Al2GaInO6 (R3) by PBE (remark: doubtful: it includes the strain energy of another functional's geometry) => InAl3O6–InGa3O6 mixing energy (R3 endmembers as reference) 12.93 meV atom⁻¹